First-principles data

DFT-PBEsol gives BeCuAs [#194] a V/N of 13.4 Å³ per atom.

DFT (r2SCAN) gives TiZrSr2O6 [#123] a formation energy of -3.53 eV per atom.

rev-vdW-DF2 predicts that h-BN [#194] (-3% uniaxial strain along [11-20]) has a lattice parameter along the a axis of 2.505 Å, a unit-cell parameter c of 6.532 Å, a density ρ of 2.368 g/cm^3, a mean nearest-neighbour distance of 1.425 Å, a shortest B–neighbor distance in the first coordination shell of 1.425 Å and a distance from B to its farthest first-shell neighbor of 1.447 Å. In the lab, unstrained BN (hexagonal, P63/mmc) shows a = 2.502, c = 6.617 Å and a density of 2.29 g/cm³ (specific gravity, displacement).

GLLB-SC predicts that ScGe2SbTe5 [#156] has an electron band mass of 0.55 m₀.

DFT-PBEsol predicts that KRbS3 [#36] (-1.5% uniaxial strain along [001]) has a static relative permittivity of 7.3.

revPBE predicts that AgMg3 [#194] (remark: doubtful: it includes the strain energy of another functional's geometry) has a formation energy of -0.12 eV per atom.

PET-OMat-S (machine-learned potential) gives ZnMg2O3 [#156] a V/N of 12.3 Å³ per atom.

HSE06@PBE predicts that HfGeO4 [#88] has a calculated VBM–CBM gap of 5.99 eV.